Simulation summary

Q: What does RPA@PBEsol//r2SCAN+rVV10 give for the reaction O(surface) + 2 HF(g) → 2 F(surface) + H2O(g) on restructured a-HfO₂ with F after substituting 2 F for each of 0.8 O atoms per nm² (1.20 nm² surface cell) (remark: not checked against measurements; one patch of a glass that a learned potential made)?
A: The mean reaction energy (from zero up to this coverage) is -1.36 eV.

Q: What does r2SCAN+rVV10 give for the reaction HF(g) → HF(surface, split or whole) on structurally rearranged OH-functionalized amorphous Al₂O₃ that has adsorbed 0.9 HF molecules per square nanometer (1.11 nm² surface cell) (remark: not checked against measurements; a rebuilt layer, which a real surface needn't reach; one patch of a glass that a learned potential made)?
A: The mean reaction energy (from zero up to this coverage) is -1.93 eV.

Q: What does rev-vdW-DF2//r2SCAN+rVV10 give for the reaction Cl(g) → Cl(surface) on Cl-covered Al(110) at a coverage of 8.9 Cl atoms/nm², starting from the clean surface (0.90 nm² surface cell) (remark: r2SCAN+rVV10 missed its lab check; a rebuilt layer, which a real surface needn't reach)?
A: The mean reaction energy (from zero up to this coverage) is -3.71 eV.

Task: estimate the RPBE//r2SCAN+rVV10 result for the reaction HCl(g) → Cl(surface) + 1/2 H2(g) on Cl-covered Cu(110) at a coverage of 2.8 Cl atoms/nm², starting from the clean surface (0.72 nm² surface cell) (remark: r2SCAN+rVV10 missed its lab check).
Answer: mean reaction energy (from zero up to this coverage) -0.93 eV

Task: estimate the r2SCAN+rVV10 result for the reaction H(surface) + 1/2 Cl2(g) → Cl(surface) + 1/2 H2(g) on Si(110), with one H on each top Si atom, after replacing 0.8 H per nm² by Cl (1.25 nm² cell) (remark: this method missed its lab check on metals).
Answer: mean reaction energy (from zero up to this coverage) -1.80 eV

Q: What does RPBE//r2SCAN+rVV10 give for the reaction OH(surface) + 1/2 Cl2(g) → Cl(surface) + 1/2 O2(g) + 1/2 H2(g) on hydroxylated MgO(111), with 13.1 bridging OH per nm², after replacing 6.6 OH per nm² by Cl (0.92 nm² cell) (remark: not checked against measurements)?
A: The mean reaction energy (from zero up to this coverage) is 1.74 eV.

Q: What does r2SCAN+rVV10 give for the reaction O(surface) + Cl2(g) → 2 Cl(surface) + 1/2 O2(g) on (0001) face of α-quartz (SiO₂), originally adsorbate-free and capped by Si-O-Si bridges, with 7.0 × 10¹⁴ O atoms/cm² each replaced by 2 Cl (1.44 nm² surface cell) (remark: not checked against measurements; a rebuilt layer, which a real surface needn't reach)?
A: The mean reaction energy (from zero up to this coverage) is 0.69 eV.

Task: estimate the rev-vdW-DF2//r2SCAN+rVV10 result for the reaction HF(g) → HF(surface, split or whole) on initially pristine wurtzite ZnO(10-10) with HF adsorbed at 4.5 nm⁻² (1.34 nm² surface cell) (remark: not checked against measurements; a rebuilt layer, which a real surface needn't reach).
Answer: mean reaction energy (from zero up to this coverage) -1.47 eV and mean reaction energy (from 3.0 per nm² up to this coverage) -1.31 eV